formula & space group & method & magnetic moment [μ_B/atom] \\
\hline
PbTi₃ & P6₃/mmc & r2SCAN & 0.00 \\
PdSeO₃ (palladium(II) selenite) & C2/m & r2SCAN+rVV10 & 0.00 \\